Crystal; Space group; Case; Functional; Remark; D(E) averaged from about 0.4 eV below to about 0.4 eV above EF [states/eV per atom]
Hf₂MnRh; P4/mmm; -; HSE12s; -; 0.222
Mn₂Al₅; R-3m; neutral Al vacancy (14-fold site), 28-atom cell; HSE; -; 0.388
Nb₂MoRu₉; P4/mmm; -; GGA-PBEsol; -; 1.051
Pd₆B; C2/c; neutral native B interstitial, 42-atom cell; r²SCAN; doubtful; 0.648